Calculated properties

4H-SiC substrate with its polar faces covered by nitrided SiO2, Si atom (bonded to 3 O at 1.61 to 1.66 Å and 1 Si at 2.48 Å; 1.3 Å from the defect's centre; 4.0 Å into the amorphous SiO2 from the interface at the C face (000-1) of 4H-SiC) at an O vacancy (charge 0; 4.3 Å into the amorphous SiO2 from the interface at the C face (000-1) of 4H-SiC) in a stack / HSE06 ΔSCF (remark: atoms' shifts narrowly missed their lab check; one small model of the interface; the frozen core made Si's shifts 12% too large in test molecules) / defect-induced shift in the Si 2p binding energy of the same atom: -0.59 eV
SiO2/Si(110) stack, Si atom (bonded to 3 O at 1.61 to 1.63 Å and 1 Si at 2.32 Å; bonded to the added O; 1.3 Å into the amorphous SiO2 from the interface) at a Si dangling bond (backed by two O and one Si) with added OH (charge 0; 1.6 Å into the amorphous SiO2 from the interface) in a stack / r²SCAN ΔSCF on HSE06 geometries (remark: atoms' shifts narrowly missed their lab check; one small model of the interface; the frozen core made Si's shifts 12% too large in test molecules; includes this model's interface dipole) / Si 2p core-level shift relative to the mean binding energy inside defect-free Si: 2.39 eV
Si4O5N2/Si(001) stack, Si atom (bonded to 3 Si at 2.37 to 2.45 Å; 3.2 Å from the defect's centre; 0.8 Å into the Si from the interface) at an O vacancy with added F (charge -1; 2.1 Å into the amorphous Si4O5N2 from the interface) in a stack / PBEsol ΔSCF on HSE06 geometries (remark: atoms' shifts narrowly missed their lab check; one small model of the interface; the frozen core made Si's shifts 12% too large in test molecules) / Si 2p core-level shift relative to the mean binding energy inside defect-free Si: -1.12 eV / initial-state component of the Si 2p binding-energy shift, referenced to the average peak position inside the pristine silicon: -1.05 eV / final-state contribution to the Si 2p core-level shift relative to the mean line inside defect-free Si: -0.07 eV